Calculated properties

Si dangling bond (backed by three N) with added H near the interface of SiO2 on Si3N4, 6.8 Å from interface 1 on the amorphous Si3N4 side / HSE06 hybrid DFT (remark: one site in one model; a nearby site is lower; a lower state of another sort isn't counted; a lower structure may be missing; not checked against measurements) / binding energy (positive if bound) relative to a free H atom (charge 0 before and after): 3.78 eV